Computed values

CaHgF4 in P4/mmm / PBEsol / enthalpy of formation -2.69 eV/atom
TiCuB in Cmcm, -2.25% biaxial strain in the (001) plane / MACE-MPA-0 (machine-learned potential) (remark: without LO-TO splitting) / highest-frequency Γ mode without LO–TO splitting 708 1/cm
monoclinic Rb2ZrClI3Br2 in Cm, monoclinic / PBEsol / shear modulus (VRH average) 4.76 GPa / E_Hill 12.27 GPa / highest Γ-point phonon frequency of the simulation cell 297.5 1/cm / Poisson's ratio (Hill) 0.291 / longitudinal acoustic velocity (polycrystalline average) 1.967 km s⁻¹ / polycrystalline transverse sound velocity 1.069 km s⁻¹
hexagonal HgP2 in P6_3/mmc, hexagonal / PBEsol (remark: without LO-TO splitting) / highest-frequency Γ mode without LO–TO splitting 510 1/cm